DFT results

HgCuMgO3 [Pmm2], P = 12 GPa by r2SCAN meta-GGA => lattice constant a 3.011 Å, lattice constant b 13.85 Å, lattice constant c 3.013 Å, density 8.894 g/cm³, mean distance to the nearest neighbour 2.077 Å, mean distance from the Cu site to its 5 nearest neighbours 2.115 Å
LiBiCr4O8 [Imm2] by DFT (PBEsol) => lattice constant a 6.089 Å, lattice constant b 6.090 Å, lattice constant c 8.363 Å, density 5.910 g/cm³, mean distance to the nearest neighbour 2.007 Å
Li2TaOsO6 [R3], (0001) biaxial strain, ε = +2.4% by DFT (PBE) => lattice constant a 5.294 Å, lattice constant c 13.46 Å, density 7.332 g/cm³, mean distance to the nearest neighbour 1.997 Å, shortest distance from Li to its first shell of neighbours 2.076 Å, longest distance from Li to its first shell of neighbours 2.087 Å
NbW3S8 [Pmm2] by r²SCAN+D3(BJ) => lattice constant a 3.211 Å, lattice constant b 12.25 Å, lattice constant c 5.567 Å, density 6.834 g/cm³, mean distance to the nearest neighbour 2.411 Å, shortest distance from S to its first shell of neighbours 2.399 Å
elpasolite Cs2LiYCl6 [Fm-3m], at 6 GPa by DFT (PBE) => lattice constant a 9.971 Å, density 3.848 g/cm³, mean distance to the nearest neighbour 2.654 Å, shortest distance from Li to its first shell of neighbours 2.417 Å, longest distance from Li to its first shell of neighbours 2.417 Å, change in volume -17.07 % [expt.: Cs2LiYCl6 (Fm-3m) at ambient pressure: density = 3.31 g/cm³; Cs2LiYCl6 (elpasolite (cubic K2NaAlF6 type), Fm-3m) at ambient pressure: a = 10.479 Å (powder X-ray diffraction)]
TaRuO4 [P21/c] by DFT (PBEsol) => lattice constant a 4.927 Å, lattice constant b 4.935 Å, lattice constant c 4.962 Å, density 9.525 g/cm³, mean distance to the nearest neighbour 2.012 Å, β of the conventional cell 90.82 °
NiAs-type MoN [P63/mmc], +2.4% uniaxial strain along [0001] by DFT (PBE) => lattice constant a 2.838 Å, lattice constant c 5.809 Å, density 9.011 g/cm³, mean distance to the nearest neighbour 2.190 Å, shortest distance from Mo to its first shell of neighbours 2.190 Å, longest distance from Mo to its first shell of neighbours 2.190 Å [expt.: unstrained MoN (phase not stated): density = 9180 kg/m³]
SnGeSeTe [Pmm2] by DFT (PBEsol) => lattice constant a 4.153 Å, lattice constant b 5.910 Å, lattice constant c 4.454 Å, density 6.043 g/cm³, mean distance to the nearest neighbour 2.819 Å, shortest distance from Te to its first shell of neighbours 2.984 Å